At the r2SCAN+D3(BJ) level, a neutral Pd vacancy in tetragonal PdZn3 (I4/mmm) (calculated in a cell of 36 atoms) shows an average DOS within approximately ±0.4 eV of the Fermi level of 0.232 states/eV per atom.